Simulation summary

DFT (r2SCAN) gives YCuMgSe3 (P21/m) (temp. 300 K) a grain-interior phonon thermal conductivity parallel to a at 100 nm grain size of 1.0 W m-1 K-1, a lattice contribution to the thermal conductivity along b within one grain of size 100 nm of 2.0 W m-1 K-1 and an intragranular κ_lat along the c axis (grain size 100 nm) of 0.89 W m-1 K-1. DFT (r2SCAN) predicts that YTiO3F (C2/m) (temp. 300 K) has a grain-interior phonon thermal conductivity parallel to a at 100 nm grain size of 2.5 W m-1 K-1, a lattice contribution to the thermal conductivity along b within one grain of size 100 nm of 4.8 W m-1 K-1 and an intragranular κ_lat along the c axis (grain size 100 nm) of 2.2 W m-1 K-1. DFT (r2SCAN) predicts that MgGeB2O6 (C2/c) (temp. 600 K) has a grain-interior phonon thermal conductivity parallel to a at 100 nm grain size of 5.4 W m-1 K-1, a lattice contribution to the thermal conductivity along b within one grain of size 100 nm of 4.3 W m-1 K-1 and an intragranular κ_lat along the c axis (grain size 100 nm) of 5.0 W m-1 K-1. DFT (r2SCAN) gives ordered CuAlTe0.5S1.5 (C2) (temp. 300 K) a grain-interior phonon thermal conductivity parallel to a at 100 nm grain size of 2.5 W m-1 K-1, a lattice contribution to the thermal conductivity along b within one grain of size 100 nm of 2.1 W m-1 K-1 and an intragranular κ_lat along the c axis (grain size 100 nm) of 2.3 W m-1 K-1. r²SCAN+rVV10 predicts that vanadium monotelluride (P4/nmm) (temp. 600 K) has a grain-interior phonon thermal conductivity parallel to a at 100 nm grain size of 4.5 W m-1 K-1, a lattice contribution to the thermal conductivity along b within one grain of size 100 nm of 4.5 W m-1 K-1 and an intragranular κ_lat along the c axis (grain size 100 nm) of 0.59 W m-1 K-1. DFT (r2SCAN) predicts that SrHfN2 (P4/nmm) (temp. 300 K) has a grain-interior phonon thermal conductivity parallel to a at 100 nm grain size of 5.4 W m-1 K-1, a lattice contribution to the thermal conductivity along b within one grain of size 100 nm of 5.4 W m-1 K-1 and an intragranular κ_lat along the c axis (grain size 100 nm) of 4.1 W m-1 K-1. r²SCAN+U gives CaCrB3O7 (Cmme) (temp. 300 K) a grain-interior phonon thermal conductivity parallel to a at 100 nm grain size of 7.0 W m-1 K-1, a lattice contribution to the thermal conductivity along b within one grain of size 100 nm of 7.0 W m-1 K-1 and an intragranular κ_lat along the c axis (grain size 100 nm) of 7.2 W m-1 K-1. r²SCAN+U gives NiV2Te2O10 (P-1) (at 300 K) a grain-interior phonon thermal conductivity parallel to a at 100 nm grain size of 3.1 W m-1 K-1, a lattice contribution to the thermal conductivity along b within one grain of size 100 nm of 4.0 W m-1 K-1 and an intragranular κ_lat along the c axis (grain size 100 nm) of 3.1 W m-1 K-1. r²SCAN+rVV10 predicts that ordered Ba0.2Sr0.8S (Immm) (temp. 600 K) has a grain-interior phonon thermal conductivity parallel to a at 100 nm grain size of 2.4 W m-1 K-1, a lattice contribution to the thermal conductivity along b within one grain of size 100 nm of 2.2 W m-1 K-1 and an intragranular κ_lat along the c axis (grain size 100 nm) of 1.7 W m-1 K-1. DFT (r2SCAN) predicts that BiRuTe (P21/c) (temp. 600 K) has a grain-interior phonon thermal conductivity parallel to a at 100 nm grain size of 3.1 W m-1 K-1, a lattice contribution to the thermal conductivity along b within one grain of size 100 nm of 3.3 W m-1 K-1 and an intragranular κ_lat along the c axis (grain size 100 nm) of 3.2 W m-1 K-1. r²SCAN+rVV10 predicts that InSbTe3 (P21/m) (at 300 K) has a grain-interior phonon thermal conductivity parallel to a at 100 nm grain size of 1.0 W m-1 K-1, a lattice contribution to the thermal conductivity along b within one grain of size 100 nm of 1.3 W m-1 K-1 and an intragranular κ_lat along the c axis (grain size 100 nm) of 0.28 W m-1 K-1. DFT (r2SCAN) gives YAlWO6 (P-31c) (temp. 300 K) a grain-interior phonon thermal conductivity parallel to a at 100 nm grain size of 4.8 W m-1 K-1, a lattice contribution to the thermal conductivity along b within one grain of size 100 nm of 4.8 W m-1 K-1 and an intragranular κ_lat along the c axis (grain size 100 nm) of 3.8 W m-1 K-1. DFT (r2SCAN) predicts that gadolinium zirconate (C2/m) (temp. 300 K) has a grain-interior phonon thermal conductivity parallel to a at 100 nm grain size of 3.9 W m-1 K-1, a lattice contribution to the thermal conductivity along b within one grain of size 100 nm of 3.2 W m-1 K-1 and an intragranular κ_lat along the c axis (grain size 100 nm) of 3.2 W m-1 K-1. r²SCAN+rVV10 gives Ba2ZnSe3 (Pnma) (at 600 K) a grain-interior phonon thermal conductivity parallel to a at 100 nm grain size of 0.59 W m-1 K-1, a lattice contribution to the thermal conductivity along b within one grain of size 100 nm of 1.0 W m-1 K-1 and an intragranular κ_lat along the c axis (grain size 100 nm) of 0.61 W m-1 K-1. DFT (r2SCAN) predicts that IrAsS (Pca21) (temp. 300 K) has a grain-interior phonon thermal conductivity parallel to a at 100 nm grain size of 14 W m-1 K-1, a lattice contribution to the thermal conductivity along b within one grain of size 100 nm of 12 W m-1 K-1 and an intragranular κ_lat along the c axis (grain size 100 nm) of 14 W m-1 K-1. r²SCAN+rVV10 gives CrSb2S6 (C2/m) (at 300 K) (remark: metallic, and in good metals electrons carry most of the heat; the lattice part leaves out scattering by electrons, so may be too high) a grain-interior phonon thermal conductivity parallel to a at 100 nm grain size of 2.5 W m-1 K-1, a lattice contribution to the thermal conductivity along b within one grain of size 100 nm of 7.0 W m-1 K-1 and an intragranular κ_lat along the c axis (grain size 100 nm) of 2.1 W m-1 K-1. r²SCAN+rVV10 predicts that CsDyS2 (R-3m) (at 600 K) has a grain-interior phonon thermal conductivity parallel to a at 100 nm grain size of 1.7 W m-1 K-1, a lattice contribution to the thermal conductivity along b within one grain of size 100 nm of 1.7 W m-1 K-1 and an intragranular κ_lat along the c axis (grain size 100 nm) of 0.99 W m-1 K-1. r²SCAN+U predicts that BaSrMn2O5 (P4/mmm) (at 600 K) has a grain-interior phonon thermal conductivity parallel to a at 100 nm grain size of 3.7 W m-1 K-1, a lattice contribution to the thermal conductivity along b within one grain of size 100 nm of 3.7 W m-1 K-1 and an intragranular κ_lat along the c axis (grain size 100 nm) of 2.0 W m-1 K-1. r²SCAN+rVV10 gives Te2Se (P63mc) (temp. 300 K) a grain-interior phonon thermal conductivity parallel to a at 100 nm grain size of 2.0 W m-1 K-1, a lattice contribution to the thermal conductivity along b within one grain of size 100 nm of 2.0 W m-1 K-1 and an intragranular κ_lat along the c axis (grain size 100 nm) of 0.48 W m-1 K-1. DFT (r2SCAN) predicts that BaSm2O4 (Pnma) (at 600 K) has a grain-interior phonon thermal conductivity parallel to a at 100 nm grain size of 1.4 W m-1 K-1, a lattice contribution to the thermal conductivity along b within one grain of size 100 nm of 2.8 W m-1 K-1 and an intragranular κ_lat along the c axis (grain size 100 nm) of 1.3 W m-1 K-1. DFT (r2SCAN) predicts that HfZr2Ni4Bi2Sb2 (I-42m) (temp. 600 K) has a grain-interior phonon thermal conductivity parallel to a at 100 nm grain size of 2.1 W m-1 K-1, a lattice contribution to the thermal conductivity along b within one grain of size 100 nm of 2.1 W m-1 K-1 and an intragranular κ_lat along the c axis (grain size 100 nm) of 1.7 W m-1 K-1. r²SCAN+U predicts that Mn(PO4)F (P-1) (temp. 600 K) has a grain-interior phonon thermal conductivity parallel to a at 100 nm grain size of 4.5 W m-1 K-1, a lattice contribution to the thermal conductivity along b within one grain of size 100 nm of 4.8 W m-1 K-1 and an intragranular κ_lat along the c axis (grain size 100 nm) of 5.3 W m-1 K-1. r²SCAN+U gives MgInCrO4 (P4122) (temp. 600 K) a grain-interior phonon thermal conductivity parallel to a at 100 nm grain size of 4.7 W m-1 K-1, a lattice contribution to the thermal conductivity along b within one grain of size 100 nm of 4.7 W m-1 K-1 and an intragranular κ_lat along the c axis (grain size 100 nm) of 5.0 W m-1 K-1. r²SCAN+U gives SrFeTeO6 (C2) (temp. 300 K) a grain-interior phonon thermal conductivity parallel to a at 100 nm grain size of 5.6 W m-1 K-1, a lattice contribution to the thermal conductivity along b within one grain of size 100 nm of 5.1 W m-1 K-1 and an intragranular κ_lat along the c axis (grain size 100 nm) of 2.8 W m-1 K-1.